DFT results

Calculations on trigonal MgCd2Te3 (#156) with PBEsol (remark: without LO-TO splitting) yield a highest optical phonon frequency at Γ of 256 cm⁻¹. Calculations on rhombohedral ordered MgGeS1.5Se0.5 (#166) with PET-OMat-S (machine-learned potential) (remark: without LO-TO splitting) yield a highest optical phonon frequency at Γ of 338 cm⁻¹. Calculations on monoclinic ordered TaZrS3Te0.5Se0.5 (#8) with PET-OMAD-S (machine-learned potential) (remark: without LO-TO splitting) yield a highest optical phonon frequency at Γ of 340 cm⁻¹. Calculations on HfNbZn6 (P4/mmm) with HSE06 (remark: without LO-TO splitting) yield a highest optical phonon frequency at Γ of 227 cm⁻¹. With HSE06+D3(BJ), we obtain for tetragonal TaNbO (#99) (remark: without LO-TO splitting) a highest optical phonon frequency at Γ of 505 cm⁻¹. Calculations on orthorhombic Cs2AuSb (#63) with PET-OMat-S (machine-learned potential) (remark: without LO-TO splitting) yield a highest optical phonon frequency at Γ of 162 cm⁻¹. Calculations on rhombohedral Cu2TeI6 (#148) with optB88-vdW (remark: without LO-TO splitting) yield a highest optical phonon frequency at Γ of 181 cm⁻¹. Calculations on tetragonal CoPdSi4 (#123) with PBEsol (remark: without LO-TO splitting) yield a highest optical phonon frequency at Γ of 396 cm⁻¹. Calculations on monoclinic Pd2Cd (#12) with PBEsol (remark: without LO-TO splitting) yield a highest optical phonon frequency at Γ of 204 cm⁻¹. With PET-OMat-S (machine-learned potential), we obtain for orthorhombic ordered K0.2Na0.8I (#71) (remark: without LO-TO splitting) a highest optical phonon frequency at Γ of 145 cm⁻¹. Calculations on a sheet of Pb2SSe with r2SCAN (remark: without LO-TO splitting) yield a highest optical phonon frequency at Γ of 252 cm⁻¹. With r2SCAN, we obtain for orthorhombic BaNiSn2 (#63) (remark: without LO-TO splitting) a highest optical phonon frequency at Γ of 193 cm⁻¹. With r²SCAN+D3(BJ), we obtain for monoclinic MnIrO4 (#4) (remark: doubtful; without LO-TO splitting) a highest optical phonon frequency at Γ of 584 cm⁻¹. With PBEsol, we obtain for monoclinic Ca2Sc3S6 (#12) (remark: without LO-TO splitting) a highest optical phonon frequency at Γ of 339 cm⁻¹. With r2SCAN, we obtain for tetragonal TaHf7 (#139) (remark: without LO-TO splitting) a highest optical phonon frequency at Γ of 139 cm⁻¹. With PBEsol, we obtain for cubic WCo2Al (#225) (remark: without LO-TO splitting) a highest optical phonon frequency at Γ of 332 cm⁻¹. Calculations on monoclinic SrYF5 (#15) with PET-MAD-S 1.6 (machine-learned potential) (remark: without LO-TO splitting) yield a highest optical phonon frequency at Γ of 470 cm⁻¹. With r2SCAN, we obtain for tetragonal Y3Ru2Pb (#123) (remark: without LO-TO splitting) a highest optical phonon frequency at Γ of 209 cm⁻¹. With rVV10, we obtain for orthorhombic SrPbPI (#25) (remark: without LO-TO splitting) a highest optical phonon frequency at Γ of 262 cm⁻¹. Calculations on LaAgSbF (P4/nmm) with PET-MAD-S 1.6 (machine-learned potential) (remark: without LO-TO splitting) yield a highest optical phonon frequency at Γ of 239 cm⁻¹. Calculations on trigonal Zr3VIn2C2 (#156) with HSE06 (remark: without LO-TO splitting) yield a highest optical phonon frequency at Γ of 612 cm⁻¹. With MACE-MPA-0 (machine-learned potential), we obtain for orthorhombic ordered NaIn0.5Ga0.5Te2 (#38) (remark: without LO-TO splitting) a highest optical phonon frequency at Γ of 177 cm⁻¹. With r2SCAN, we obtain for tetragonal SrCd4Mg (#123) (remark: without LO-TO splitting) a highest optical phonon frequency at Γ of 199 cm⁻¹. With MACE-MPA-0 (machine-learned potential), we obtain for hexagonal Hf3PdCu2Zn3 (#189) (remark: without LO-TO splitting) a highest optical phonon frequency at Γ of 193 cm⁻¹. Calculations on LiYbSe2 (R-3m) with BEEF-vdW (remark: without LO-TO splitting) yield a highest optical phonon frequency at Γ of 232 cm⁻¹. With HSE06, we obtain for orthorhombic Gd4PtHg2Ga (#47) (remark: without LO-TO splitting) a highest optical phonon frequency at Γ of 149 cm⁻¹. Calculations on orthorhombic Fe2Co3PdNi2 (#65) with EAM (force field) (remark: without LO-TO splitting) yield a highest optical phonon frequency at Γ of 289 cm⁻¹. Calculations on rocksalt lutetium bismuthide (#225) (-0.5% strain applied along the [001] axis) with PBEsol (remark: without LO-TO splitting) yield a highest optical phonon frequency at Γ of 124 cm⁻¹. With PET-MAD-S 1.6 (machine-learned potential), we obtain for tetragonal BeAg2PbS4 (#121) (remark: without LO-TO splitting) a highest optical phonon frequency at Γ of 569 cm⁻¹. With rVV10, we obtain for monoclinic Si2H2Cl4 (#14) (at 4 GPa) (remark: without LO-TO splitting) a highest optical phonon frequency at Γ of 2285 cm⁻¹. With MACE-MPA-0 (machine-learned potential), we obtain for triclinic Y3CuO6 (#2) (remark: without LO-TO splitting) a highest optical phonon frequency at Γ of 597 cm⁻¹. With SevenNet-0 (machine-learned potential), we obtain for tetragonal ordered Sc2BiSe0.5S0.5 (#119) (remark: without LO-TO splitting) a highest optical phonon frequency at Γ of 243 cm⁻¹.